First-principles data

SiH3Br* on Si-terminated C54-TiSi2(111) by rev-vdW-DF2 (remark: this method missed its lab check on binding energies; a pose with a barely broken bond is lower; some starts fell apart, so it may be short-lived) => Gibbs adsorption energy within the harmonic approximation at 200 °C and 10 Pa 0.79 eV, Gibbs adsorption energy within the harmonic approximation at 300 °C and 10 Pa 1.01 eV, Gibbs adsorption energy within the harmonic approximation at 400 °C and 10 Pa 1.22 eV